Simulation summary

| Formula | System | Method | Remark | Weakest principal phosphorus-31 hyperfine coupling [MHz] | ³¹P hyperfine parameter A_yy (principal value of intermediate magnitude) [MHz] | ³¹P HFC A_zz (principal value of largest magnitude) [MHz] |
|---|---|---|---|---|---|---|
| indium phosphide | P self-interstitial, charge 0, spin 1/2, about Cs symmetry, nucleus: P with 4 In at 2.55 to 2.58 Å, 3.4 Å from the atom with the most spin, mean of 2 alike | HSE06 | the isotropic part lacks core polarization | 74.1 | 74.2 | 94.2 |